Formula; Case; Functional; Remark; Average reaction energy per adsorbate (uncoated surface and gas as reference, negative = favourable) [eV]; WF of the uncoated surface [eV]
bare Ag(111) substrate; ordered monolayer of the phosphonic acid C12H11O3P (R-PO(OH)2 → RPO3H* + ½ H2, R = biphenyl-4-yl), molecular coverage 3.47 nm⁻², 1 per periodic cell; r²SCAN+rVV10 on rev-vdW-DF2 geometries; not checked against measurements; -1.90; 4.57
bare Re(0001) substrate; ordered monolayer of the thiol C10H5F17S (R-SH → RS* + ½ H2, R = 1H,1H,2H,2H-perfluorodecyl), molecular coverage 2.54 nm⁻², 1 per periodic cell; BEEF-vdW on rev-vdW-DF2 geometries; not checked against measurements; -2.30; 5.22